Simulation summary

According to DD-PBE0 on HSE06 geometries, Sb on Y's site in cubic Y2O3 in Ia-3 (charge +1, spin 1/2, on the Y site with 6 O at a mean 2.28 Å, about C3 symmetry, nucleus: Y with 6 O at 2.27 to 2.31 Å, 5.3 Å from the atom with the most spin, mean of 3 alike) (remark: this charge is never the stable one; the isotropic part lacks core polarization) has an isotropic HFCC of ⁸⁹Y of -1.18 MHz and an anisotropic ⁸⁹Y hyperfine parameter b (A∥ = a + 2b) of -0.05 MHz.